DFT results

According to GGA-PBEsol, Ba2 H2 Se1 (space group P3̄m1, #164) (external pressure of 4 GPa) has a static dielectric constant of 9.7.
According to r2SCAN+D4, Cu1 La2 Li1 O2 Te2 (space group P4̄m2, #115) has a static dielectric constant of 17.3.